DFT results

A sheet of SnZnS2 (R3m, no. 160) (layer count 4) was studied in LDA (remark: doubtful), where its EA equals 4.62 eV.
the (11-20) ordered Hg0.8Zn0.2S surface (R3m, no. 160) (8.3-Å-thick slab) was studied in GGA-PBE, where its EA equals 4.79 eV.
A sheet of MnPtSe3S was studied in HSEsol (remark: doubtful), where its EA equals 5.49 eV.
the (11-20) CuGaSSe surface (P3m1, no. 156) (3.9-Å-thick slab) was studied in GGA-PBE, where its EA equals 3.76 eV.
Within GGA-PBEsol, the (010) ordered NbAs0.5P0.5 surface (Imm2, no. 44) (3.4-Å-thick slab) is found to have an EA of 4.86 eV.
Within LDA, the (10-10) surface of SnGe3 (P-3m1) (7.2 Å film, hydrogen-capped) is found to have an EA of 3.53 eV.
the (010) ordered PbS0.8Se0.2 surface (Immm, no. 71) (5.9-Å-thick slab) was studied in GGA-PBEsol, where its EA equals 2.98 eV.
the (010) CdHg2Te3 surface (Imm2, no. 44) (6.9-Å-thick slab) was studied in GGA-PBEsol, where its EA equals 4.10 eV.